Compound  Space group  System  Functional  Remark  Result
Ti2S  P6_3/mmc  in the Ti2Se lattice  PBEsol  -  density of states within about 0.2 eV of the Fermi level 0.792 states/eV per atom
LaInS2  Amm2  -  LDA  without LO-TO splitting  highest zone-center phonon 290 cm-1